Computed values

[TASK] an O vacancy with added 2 H near the interface of orthorhombic HfO2(100) on amorphous SiO2, 0.3 Å into the orthorhombic HfO2 from interface 1 (remark: one site in one model; shallow levels aren't counted; the passivant doesn't stay bonded at the defect; includes a wider rearrangement of the stack; its depth differs with its charge): stable charge state with the Fermi level at the VBM of orthorhombic HfO2 = 4 e, stable charge state (E_F at CBM of orthorhombic HfO2) = 0.00 e